magnesite (MgCO3) by G₀W₀@r2SCAN → lowest direct QP gap from one-shot GW starting from r2SCAN 9.59 eV, difference between the direct and fundamental band gaps (G0W0 from r2SCAN) 0.45 eV